First-principles data

- C16H10F4O2S2 (C2/c, #15): HSE06 hybrid DFT theoretical band gap 3.52 eV
- Cd2VCl6 (R-3): HSE06 hybrid DFT theoretical band gap 3.09 eV
- MnNi3Al4 (P4/mmm): r2SCAN meta-GGA colour CIELAB (L*) 71, colour CIELAB (a*) 4, colour CIELAB (b*) -4, colour CIELAB (C*) 6
- KNpVO6 (C2, #5): r2SCAN meta-GGA distance to the next valence band of its spin 1.16 eV, distance to the valence top of the other spin 0.88 eV